Computed values

1. Sr5Al6 (space group P-6m2), neutral Sr vacancy (16-fold site), 33-atom cell, Al-rich: PET-OMAD-S (machine-learned potential) formation energy 1.0 eV
2. Ca2Rh3As (space group R-3m, No. 166), V_Rh (q = 0), vs. pure elements, 24 atoms/cell: DFT-HSE06 (remark: doubtful: it includes the strain energy of another functional's geometry) formation energy 1.4 eV
3. Ca2IrO4 (space group Cmmm, No. 65), V_O (q = 0) (5-fold site), vs. pure elements, 28 atoms/cell: DFT-HSE06 (remark: doubtful: it includes the strain energy of another functional's geometry) formation energy 4.4 eV
4. KScSeTe (space group R3m, No. 160), Te_Se (q = 0), vs. pure elements, 28 atoms/cell: MS1 (remark: doubtful: it includes the strain energy of another functional's geometry) formation energy 0.9 eV
5. Sc5BiSe4 (space group Immm, No. 71), V_Sc (q = 0) (site 2 of 3), vs. pure elements, 30 atoms/cell: DFT (LDA) (remark: doubtful: it includes the strain energy of another functional's geometry) formation energy 1.4 eV
6. CsKAgSb (space group Ama2, No. 40), Cu_i (q = 0), vs. pure elements, 32 atoms/cell: DFT-HSE06 (remark: doubtful: it includes the strain energy of another functional's geometry) formation energy 2.1 eV
7. AuAg12Sn3 (space group Amm2), neutral Sn-on-Ag antisite (site 1 of 7), 32-atom cell, from the pure elements: PET-OMAD-S (machine-learned potential) formation energy 0.2 eV
8. NaBaTa2O6 (space group Cmmm, No. 65), V_O (q = 0) (site 2 of 2), vs. pure elements, 30 atoms/cell: DFT-PBEsol formation energy 6.7 eV
9. Sc4BBrCl4 (space group C2/m), neutral Cl vacancy (4-fold site), 30-atom cell, from the pure elements: DFT-PBEsol formation energy 4.4 eV
10. ScVP2O8 (space group C2/m, No. 12), Vac_O (q = 0) (site 3 of 3), vs. pure elements, 36 atoms/cell: DFT-HSE06 (remark: doubtful: it includes the strain energy of another functional's geometry) formation energy 5.4 eV
11. Ba3AuGa (space group Fmmm, No. 69), V_Ga (q = 0), vs. pure elements, 30 atoms/cell: rev-vdW-DF2 formation energy 1.7 eV
12. YScAgIn (space group F-43m, No. 216), Sc_Y (q = 0), vs. pure elements, 32 atoms/cell: r2SCAN+SOC formation energy 0.1 eV
13. BaPdSnSi2 (space group I4mm, No. 107), Si_Sn (q = 0), vs. pure elements, 25 atoms/cell: TM (remark: doubtful: it includes the strain energy of another functional's geometry) formation energy 0.1 eV
14. Hf2Pd9Bi (space group P4/mmm), neutral Pd vacancy (site 3 of 4), 24-atom cell, from the pure elements: DFT-PBEsol formation energy 2.4 eV
15. CaMgGe (space group P31m, No. 157), V_Mg (q = 0), vs. pure elements, 27 atoms/cell: PET-OMat-S (machine-learned potential) formation energy 1.4 eV
16. W3Mo13 (space group Amm2, No. 38), Mo_W (q = 0) (next to 7 Mo and 1 W), 32-atom simulation cell, Mo-rich chemical potentials: TM (remark: doubtful: it includes the strain energy of another functional's geometry) formation energy 0.0 eV
17. In5GaAs5Sb (space group Cm, No. 8), Li_i (q = 0), vs. pure elements, 36 atoms/cell: DFT-HSE06 (remark: doubtful: it includes the strain energy of another functional's geometry) formation energy 0.2 eV
18. Sr2Zn3Al5 (space group P-4m2, No. 115), V_Al (q = 0) (site 3 of 4), vs. pure elements, 30 atoms/cell: MACE-MPA-0 (machine-learned potential) formation energy 1.3 eV
19. Sc3In2GaN6 (space group P-3m1, No. 164), V_N (q = 0) (next to 6 Sc), vs. pure elements, 36 atoms/cell: r2SCAN+D3(BJ) formation energy 4.4 eV
20. Be2Zn4SeTe5 (space group Cm), neutral Zn vacancy (site 3 of 4), 36-atom cell, from the pure elements: r2SCAN+SOC (remark: doubtful: it includes the strain energy of another functional's geometry) formation energy 2.1 eV
21. In4NAs3 (space group Amm2, No. 38), V_As (q = 0) (site 2 of 2), vs. pure elements, 32 atoms/cell: DFT-r2SCAN formation energy 1.3 eV
22. Ca2ZrSnN4 (space group P2/m, No. 10), Ca_i (q = 0), vs. pure elements, 32 atoms/cell: DFT (LDA) (remark: doubtful: it includes the strain energy of another functional's geometry) formation energy 5.0 eV
23. AuAsTe (space group P-1, No. 2), Ar_i (q = 0), vs. pure elements, 30 atoms/cell: DFT-HSE06 (remark: doubtful: it includes the strain energy of another functional's geometry) formation energy 3.2 eV
24. Nb6WIr (space group Amm2), neutral H interstitial, 32-atom cell, from the pure elements: DFT (LDA) (remark: doubtful: it includes the strain energy of another functional's geometry) formation energy -0.6 eV
25. Mg3Ga2GeO8 (space group Cm, No. 8), V_Ga (q = 0) (site 1 of 2), vs. pure elements, 28 atoms/cell: DFT-PBEsol formation energy 8.9 eV
26. L21 ZrAu2In, V_Au (q = 0), vs. pure elements, 32 atoms/cell: DFT-r2SCAN formation energy 0.7 eV
27. MgPtTe (space group F-43m, No. 216), V_Mg (q = 0), vs. pure elements, 24 atoms/cell: LAK (remark: doubtful: it includes the strain energy of another functional's geometry) formation energy 0.6 eV
28. HfZr6In (space group P4/mmm, No. 123), V_Zr (q = 0) (next to 4 Hf and 8 Zr), vs. pure elements, 32 atoms/cell: DFT-HSE06 (remark: doubtful: it includes the strain energy of another functional's geometry) formation energy 2.9 eV
29. Cs4AuBr3 (space group Cmmm), neutral Br vacancy (site 2 of 2), 32-atom cell, from the pure elements: SOGGA (remark: doubtful: it includes the strain energy of another functional's geometry) formation energy 3.9 eV
30. Cs3As (cesium arsenide) (space group P63cm, No. 185), V_As (q = 0), 24-atom simulation cell, Cs-rich chemical potentials: DFT-PBEsol formation energy 0.9 eV
31. InGa5As4Sb2 (space group P3m1), neutral Ga vacancy (site 2 of 5), 36-atom cell, from the pure elements: DFT (LDA) (remark: doubtful: it includes the strain energy of another functional's geometry) formation energy 2.1 eV
32. ScV3B8 (space group P6/mmm), neutral Sc vacancy, 48-atom cell, from the pure elements: PET-OMAD-S (machine-learned potential) formation energy 4.4 eV